Simulation summary

At the PET-OMat-S (machine-learned potential) level, Zn₂AgY₃ in P4/mmm shows a volume of 23.3 Å³/atom.